Simulation summary

the Ti-terminated rock-salt TiN(111) / C54 TiSi2(001) junction (order: bottom to top, matched surface cells: 7:3, maximum strain: 2.3%, rotation of close-packed rows from the preceding crystal's: 18°, axis convention: a < b < c) was studied in LAK + Landauer transport (remark: the same calculation in r2SCAN missed its lab check on sharp joins of pure metals; an idealized interface), where its areal resistance equals 1.65 fΩ m², its average reflected fraction of electrons incident from the lower TiN crystal equals 74.4 %, its ⟨R⟩ from the top TiSi2 side equals 38.4 % and its Landauer–Büttiker conductance per unit area equals 0.3407 ×10¹⁵ S/m².

Within PBEsol + Landauer transport, the Σ11 (554)/(-1-18)[1-10] asymmetric tilt grain boundary in bcc W (remark: the same calculation in r2SCAN missed its lab check) is found to have an areal resistance of 1.71 fΩ m², an average electron reflection coefficient, incident from the (554) grain of 61.1 %, an average electron reflection coefficient, incident from the (-1-18) grain of 62.4 % and a Landauer–Büttiker conductance per unit area of 0.3607 ×10¹⁵ S/m².

the Σ49 (9-14)[11-2] symmetric tilt grain boundary in fcc Al was studied in PBEsol + Landauer transport (remark: the same calculation in r2SCAN missed its lab check), where its areal resistance equals 0.330 fΩ m², its average electron reflection coefficient equals 33.1 % and its Landauer–Büttiker conductance per unit area equals 1.004 ×10¹⁵ S/m².

the Σ7 (321)[-111] symmetric tilt grain boundary in L12 Al3Sc was studied in LAK + Landauer transport (remark: the same calculation in r2SCAN missed its lab check on pure metals' clean boundaries), where its areal resistance equals 1.90 fΩ m², its average electron reflection coefficient equals 51.7 % and its Landauer–Büttiker conductance per unit area equals 0.2725 ×10¹⁵ S/m².

Within PBEsol + Landauer transport, the Σ37 (610)[001] symmetric tilt grain boundary in fcc Rh (remark: the same calculation in r2SCAN missed its lab check) is found to have an areal resistance of 0.302 fΩ m², an average electron reflection coefficient of 41.6 % and a Landauer–Büttiker conductance per unit area of 1.377 ×10¹⁵ S/m².

Within r2SCAN + Landauer transport, two CsCl-type RhAl(110) electrodes joined by 8 N atoms per nm² (sequence from the lowest layer up, close-packed atomic rows parallel to each other) (remark: this method missed its lab check on sharp joins of pure metals; an idealized interface) is found to have an areal resistance of 3.40 fΩ m², an average electron reflection coefficient of 58.4 % and a Landauer–Büttiker conductance per unit area of 0.1720 ×10¹⁵ S/m².

the Σ3 asymmetric tilt grain boundary in face-centred cubic gold that joins an (110) plane to an (114) plane about the [1-10] tilt axis was studied in PBEsol + spin-orbit coupling + Landauer transport (remark: the same calculation in r2SCAN missed its lab check), where its areal resistance equals 0.165 fΩ m², its average electron reflection coefficient, incident from the (110) grain equals 13.8 %, its average electron reflection coefficient, incident from the (114) grain equals 11.8 % and its Landauer–Büttiker conductance per unit area equals 0.7745 ×10¹⁵ S/m².

the (11-24) twin boundary in WC-type MoP was studied in r2SCAN + Landauer transport (remark: this method missed its lab check on pure metals' clean boundaries), where its areal resistance equals 1.44 fΩ m², its average electron reflection coefficient equals 51.1 % and its Landauer–Büttiker conductance per unit area equals 0.3550 ×10¹⁵ S/m².

Within r2SCAN + Landauer transport, the Σ29 (730)[001] symmetric tilt grain boundary in bcc Nb (remark: this method missed its lab check; may depend on the cell's size) is found to have an areal resistance of 0.630 fΩ m², an average electron reflection coefficient of 54.7 % and a Landauer–Büttiker conductance per unit area of 0.8679 ×10¹⁵ S/m².

MoSi2 (C11b) (413) twin boundary was studied in LAK + Landauer transport (remark: the same calculation in r2SCAN missed its lab check on pure metals' clean boundaries; sensitive to the cell, as the crystal has few channels), where its areal resistance equals 35.5 fΩ m², its average electron reflection coefficient equals 79.6 % and its Landauer–Büttiker conductance per unit area equals 0.02240 ×10¹⁵ S/m².

the Σ73 (11 -3 4)[11-2] symmetric tilt grain boundary in bcc Mo was studied in LAK + Landauer transport (remark: the same calculation in r2SCAN missed its lab check), where its areal resistance equals 1.07 fΩ m², its average electron reflection coefficient equals 55.8 % and its Landauer–Büttiker conductance per unit area equals 0.5195 ×10¹⁵ S/m².

the Σ9(5 5 11)/(1 1 13)[1-10] asymmetric tilt GB in fcc Cu was studied in PBEsol + Landauer transport (remark: the same calculation in r2SCAN missed its lab check; may depend on the cell's size), where its areal resistance equals 0.124 fΩ m², its average electron reflection coefficient, incident from the (5 5 11) grain equals 12.8 %, its average electron reflection coefficient, incident from the (1 1 13) grain equals 11.6 % and its Landauer–Büttiker conductance per unit area equals 0.9875 ×10¹⁵ S/m².

Within PBEsol + Landauer transport, the Σ13 (320)[001] symmetric tilt grain boundary in rock-salt TiC (remark: the same calculation in r2SCAN missed its lab check on pure metals' clean boundaries) is found to have an areal resistance of 6.63 fΩ m², an average electron reflection coefficient of 67.9 % and a Landauer–Büttiker conductance per unit area of 0.1024 ×10¹⁵ S/m².

Within LAK + Landauer transport, the Σ41 (443)[1-10] symmetric tilt grain boundary in fcc Ir (remark: the same calculation in r2SCAN missed its lab check; a lower structure may exist) is found to have an areal resistance of 0.528 fΩ m², an average electron reflection coefficient of 49.8 % and a Landauer–Büttiker conductance per unit area of 0.9436 ×10¹⁵ S/m².

the Σ19 (532)[-111] symmetric tilt grain boundary in CsCl-type NiAl was studied in PBEsol + Landauer transport (remark: the same calculation in r2SCAN missed its lab check on pure metals' clean boundaries; may depend on the cell's size), where its areal resistance equals 0.491 fΩ m², its average electron reflection coefficient equals 34.0 % and its Landauer–Büttiker conductance per unit area equals 0.6932 ×10¹⁵ S/m².

Within PBEsol + Landauer transport, the MnP-type NiSi(010) / rock-salt TiN(001) junction (stacking from bottom to top, 5:16 coincidence cell, strain ≤ 2.4%, close-packed rows rotated by 3° from one crystal to the next) (remark: the same calculation in r2SCAN missed its lab check on sharp joins of pure metals; an idealized interface; a lower structure may exist) is found to have an areal resistance of 2.31 fΩ m², an average reflected fraction of electrons incident from the lower NiSi crystal of 52.3 %, a ⟨R⟩ from the top TiN side of 75.4 % and a Landauer–Büttiker conductance per unit area of 0.2759 ×10¹⁵ S/m².

Within PBEsol + Landauer transport, the bcc Mo(110) / about 7 Å of melt-quenched MoO2 / fcc Cu(111) junction (the lowest in energy of 3 small samples, listed from the bottom up, matched at 11:14 surface cells, strained by up to 1.7%, each crystal's close-packed rows turned from the last one's by 4°) (remark: the same calculation in r2SCAN missed its lab check on sharp joins of pure metals; a learned potential made the glass; the film has reacted with the leads) is found to have an areal resistance of 4.99 fΩ m², an average reflection probability R for electrons incident from the lower Mo side of 85.7 %, a mean reflection coefficient for electrons arriving from the top Cu layer of 84.7 % and a Landauer–Büttiker conductance per unit area of 0.1707 ×10¹⁵ S/m².

Within PBEsol + spin-orbit coupling + Landauer transport, the fcc Au(111) / fcc Ir(111) junction (listed from the bottom up, matched at 12:13 surface cells, strained by up to 1.5%, each crystal's close-packed rows turned from the last one's by 16°) (remark: the same calculation in r2SCAN missed its lab check; an idealized interface) is found to have an areal resistance of 0.715 fΩ m², an average reflection probability R for electrons incident from the lower Au side of 24.9 %, a mean reflection coefficient for electrons arriving from the top Ir layer of 64.5 % and a Landauer–Büttiker conductance per unit area of 0.6252 ×10¹⁵ S/m².

the (21-31) twin boundary in WC-type TaN was studied in PBEsol + Landauer transport (remark: the same calculation in r2SCAN missed its lab check on pure metals' clean boundaries; sensitive to the cell, as the crystal has few channels), where its areal resistance equals 31.2 fΩ m², its average electron reflection coefficient equals 58.1 % and its Landauer–Büttiker conductance per unit area equals 0.01862 ×10¹⁵ S/m².

the D023 Al3Zr(114) / 7.7 O atoms per nm² / D023 Al3Zr(114) junction (bottom layer named first, in-plane close-packed rows parallel, upper lead aligned with lower lead) was studied in PBEsol + Landauer transport (remark: the same calculation in r2SCAN missed its lab check on sharp joins of pure metals; an idealized interface), where its areal resistance equals 2.55 fΩ m², its average electron reflection coefficient equals 49.6 % and its Landauer–Büttiker conductance per unit area equals 0.1948 ×10¹⁵ S/m².

Within PBEsol + Landauer transport, the WSi2–O–WSi2 sandwich with C11b-structure (110) leads and 15.5 interlayer atoms per nm² (sequence from the lowest layer up, close-packed atomic rows parallel to each other) (remark: the same calculation in r2SCAN missed its lab check on sharp joins of pure metals; an idealized interface; sensitive to the cell, as the crystal has few channels; a lower structure may exist) is found to have an areal resistance of 68.1 fΩ m², an average electron reflection coefficient of 90.4 % and a Landauer–Büttiker conductance per unit area of 0.01326 ×10¹⁵ S/m².

an Al-rich APB in CsCl-structure RuAl, boundary plane (1 0 0), APB vector 1/2[1 -1 1] was studied in r2SCAN + Landauer transport (remark: this method missed its lab check on pure metals' clean boundaries), where its areal resistance equals 1.90 fΩ m², its average electron reflection coefficient equals 70.7 % and its Landauer–Büttiker conductance per unit area equals 0.3718 ×10¹⁵ S/m².

Within PBEsol + Landauer transport, the (31-41) twin boundary in hcp Os (remark: the same calculation in r2SCAN missed its lab check) is found to have an areal resistance of 1.52 fΩ m², an average electron reflection coefficient of 64.6 % and a Landauer–Büttiker conductance per unit area of 0.4241 ×10¹⁵ S/m².

Within r2SCAN + Landauer transport, the asymmetric 35.4° grain boundary (1 -4 1)/(-11 -4 5) (Σ27) in CsCl-type ScAl (remark: this method missed its lab check on pure metals' clean boundaries; a lower structure may exist; may depend on the cell's size) is found to have an areal resistance of 4.06 fΩ m², an average electron reflection coefficient, incident from the (1 -4 1) grain of 60.7 %, an average electron reflection coefficient, incident from the (-11 -4 5) grain of 60.9 % and a Landauer–Büttiker conductance per unit area of 0.1499 ×10¹⁵ S/m².

the Mo/Ti2ON/Mo via interface, bcc (110) on both sides, with ≈10 Å of melt-quenched Ti2ON (mean of 3 small samples, listed from the bottom up, close-packed rows parallel) was studied in r2SCAN + Landauer transport (remark: this method missed its lab check on sharp joins of pure metals; a learned potential made the glass), where its areal resistance equals 4.58 fΩ m².

Within LDA + Landauer transport, the bcc Mo(110) / B20 CoSi(001) junction (listed from the bottom up, matched at 8:3 surface cells, strained by up to 2.2%, each crystal's close-packed rows turned from the last one's by 10°) (remark: the same calculation in r2SCAN missed its lab check on sharp joins of pure metals; an idealized interface; sensitive to the cell, as the crystal has few channels; its magnetic state is unsure) is found to have an areal resistance of 19.3 fΩ m², an average reflection probability R for electrons incident from the lower Mo side of 96.9 %, a ⟨R⟩ from the top CoSi side of 50.0 % and a Landauer–Büttiker conductance per unit area of 0.03802 ×10¹⁵ S/m².

an hcp Ru(0001) interlayer of 4 atomic planes between fcc Ir(111) leads (bottom layer first, strain ≤ 0.4%, close-packed directions parallel, both leads aligned) was studied in PBEsol + spin-orbit coupling + Landauer transport (remark: the same calculation in r2SCAN missed its lab check on sharp joins of pure metals; an idealized interface), where its areal resistance equals 0.425 fΩ m², its average electron reflection coefficient equals 43.7 % and its Landauer–Büttiker conductance per unit area equals 1.027 ×10¹⁵ S/m².

Within LAK + Landauer transport, the asymmetric 33.6° grain boundary (-2 -13 5)/(-3 -3 2) (Σ33) in bcc Ta (remark: the same calculation in r2SCAN missed its lab check; a lower structure may exist; a form of nearly equal energy has another resistance) is found to have an areal resistance of 1.58 fΩ m², an average electron reflection coefficient, incident from the (-2 -13 5) grain of 72.6 %, an average electron reflection coefficient, incident from the (-3 -3 2) grain of 72.0 % and a Landauer–Büttiker conductance per unit area of 0.4575 ×10¹⁵ S/m².

Within PBEsol + spin-orbit coupling + Landauer transport, the Σ7 (21-30) twin boundary in WC-type WC (remark: the same calculation in r2SCAN missed its lab check on pure metals' clean boundaries) is found to have an areal resistance of 13.7 fΩ m², an average electron reflection coefficient of 78.9 % and a Landauer–Büttiker conductance per unit area of 0.05769 ×10¹⁵ S/m².

the 83° asymmetrical (-7 -3 2)//(1 -3 2) grain boundary of CuAl2 (θ phase) was studied in PBEsol + Landauer transport (remark: the same calculation in r2SCAN missed its lab check on pure metals' clean boundaries; a form of nearly equal energy has another resistance), where its areal resistance equals 0.688 fΩ m², its average electron reflection coefficient, incident from the (-7 -3 2) grain equals 39.7 %, its average electron reflection coefficient, incident from the (1 -3 2) grain equals 40.7 % and its Landauer–Büttiker conductance per unit area equals 0.5844 ×10¹⁵ S/m².

the Σ3 (110)/(114)[1-10] asymmetric tilt grain boundary in fluorite NiSi2 was studied in LAK + Landauer transport (remark: the same calculation in r2SCAN missed its lab check on pure metals' clean boundaries), where its areal resistance equals 3.79 fΩ m², its average electron reflection coefficient, incident from the (110) grain equals 66.4 %, its average electron reflection coefficient, incident from the (114) grain equals 65.9 % and its Landauer–Büttiker conductance per unit area equals 0.1747 ×10¹⁵ S/m².

the [1-100]-tilt symmetric grain boundary on (33-65) in hcp-Ru was studied in LAK + Landauer transport (remark: the same calculation in r2SCAN missed its lab check), where its areal resistance equals 0.550 fΩ m², its average electron reflection coefficient equals 47.6 % and its Landauer–Büttiker conductance per unit area equals 0.8664 ×10¹⁵ S/m².